{"formula": "ordered TlI0.25Cl0.75", "sg": "Cm", "xc": "hybrid DFT (HSE06)", "remark": "doubtful: it includes the strain energy of another functional's geometry", "energy of mixing from TlI and TlCl in the Cmcm structure [meV/atom]": 23.48}